compound  space group  system  functional  nearest-neighbour Mn–S distance, charge state 0 [Å]  distance of the Mn atom from the lattice site, charge 0 [Å]
zinc-blende ZnS  F-43m  Mn on Zn's site  DFT (r2SCAN)  2.40  0.01